ωB97X-D3(BJ) gives the gas-phase insertion PtCl2(CO)2 + SiCl2 → Pt(SiCl3)Cl(CO)2 a Pt–Cl interatomic distance for the bond that reacts in the first reactant of 2.28 Å, a Mayer bond order of the first reactant's reacting platinum–chlorine bond of 0.81 and a Hirshfeld charge q_Pt in reactant 1 of 0.33 e.
ωB97X-D3(BJ) predicts that the reaction PtCl2(CO)2(g) + SiH2Cl2(g) → Pt(SiHCl2)Cl(CO)2(g) + HCl(g) has a Pt–Cl interatomic distance for the bond that reacts in the first reactant of 2.28 Å, a Mayer bond order of the first reactant's reacting platinum–chlorine bond of 0.81, a Hirshfeld charge q_Pt in reactant 1 of 0.33 e, a H–Si interatomic distance for the bond undergoing reaction in the second reactant of 1.47 Å and a BO_Mayer(H–Si) of the reacting bond in reactant 2 of 0.94.